First-principles data

Q: What does optB88-vdW//rev-vdW-DF2 give for the loss of one N atom from adsorbed CH₂N to the Ir(111) surface, leaving CH₂* and N* (remark: not checked against measurements)?
A: The energy change of the surface reaction, each species adsorbed on its own is 0.15 eV.

Q: What does PBEsol ΔSCF on r2SCAN+rVV10 geometries give for a surface Hf atom (bonded to 6 O, and to Cl of the adsorbate; 1.5 Å below the adsorbate-free surface's top heavy atom; one of 2 alike) beside reacted Si(nPr)Cl3 (split into C3H7Cl2Si (on Hf and O) and Cl (on Hf)) on hydroxylated monoclinic HfO2(-111), with 2.3 terminal OH and 2.3 bridging OH per nm² (coverage 0.76 per nm²) (remark: its lab check passed, but had no case like this; other products may be lower; less sure for a transition metal in a compound)?
A: The Hf 4f7/2 CLS relative to the substrate component is 0.08 eV.

Task: estimate the ωB97M(2)//PBE0-D3(BJ) result for the gas-phase reaction WCl5(NEt2) → WCl5 + NEt2 (remark: not checked against measurements; spin-orbit coupling is treated only roughly).
Answer: reaction enthalpy for bond cleavage at 298 K 222.4 kJ/mol

Task: estimate the optB88-vdW//rev-vdW-DF2 result for the surface step SiH₃OC(CH₃)(CHC(CH₃)(O))* → SiH₂OC(CH₃)(CHC(CH₃)(O))* + H* on the Cu(111) surface (remark: the same calculation in rev-vdW-DF2 missed its lab check; a lower, chelated state may have been missed; it probably has a faster way to split).
Answer: activation barrier relative to the adsorbed reactant 0.03 eV

Q: What does r²SCAN give for O interstitial in amorphous In-Zn-O (In:Zn = 1:2) (at a site where it rests at charge 0 as a peroxide ion, with O bonded to Zn at 1.95 Å, Zn at 2.30 Å, In at 2.31 Å, and O bonded to Zn at 1.93 Å, Zn at 2.11 Å, Zn at 2.41 Å) (remark: a learned potential made the glass; not checked against measurements, and a related check on crystals missed; a single hole may be bound too weakly; one site in one model)?
A: The charge-state transition level (-/0) under the CBM is 0.32 eV, the charge-state transition level (2-/-) under the CBM is 0.48 eV, the charge-state transition level (-/0) referenced to the VBM is 0.62 eV and the charge-state transition level (2-/-) referenced to the VBM is 0.45 eV.

Task: estimate the r²SCAN result for an O atom (bonded to 3 Ga; 3.27 Å from the defect) at an O vacancy (charge +2; the missing O was bonded to 4 Ga; nearest metals Ga at 2.1 Å, Ga at 2.2 Å, Ga at 2.3 Å, Ga at 2.4 Å and Ga at 3.3 Å) in Ga₂O₃ with an amorphous structure (remark: such values missed their lab check; a learned potential made the glass).
Answer: ¹⁷O NMR quadrupolar coupling parameter C_Q 5.14 MHz and EFG tensor asymmetry 0.50

Q: What does PBEsol on r2SCAN+rVV10 geometries give for RP Sr₅Ti₄O₁₃ ((001) film at -1% biaxial strain, space group Ccce, the ideal Ruddlesden-Popper cell's axes a ≤ b) (remark: not checked against measurements)?
A: The average a-axis dynamical effective charge of oxygen is -3.19 e, the mean Born charge of oxygen in the b direction is -3.19 e and the avg. O Born effective charge (BEC, cc component) is -2.95 e.

Task: estimate the CCSD(T)//ωB97X-D3(BJ) result for dissociative ionization of gaseous IrBr by electron impact to give Ir + Br⁺ + 2 e⁻ (remark: not checked against measurements; includes a large, rough spin-orbit shift).
Answer: thermodynamic energy threshold E_thr at 0 K 14.66 eV